First-principles data

second transition state in the aqueous cleavage of the Si-O bond of Si(CH3)2(OH)-OH (a cluster model of a low-k organosilicate) by HF2⁻, 3 further explicit waters, etchant at 1 mol/L, associative path; at this point: Si-O breaks | B3LYP-D4/C-PCM | silicon–oxygen separation along the bond to the leaving group 2.325 Å | imaginary-mode frequency νi (magnitude) 100 cm⁻¹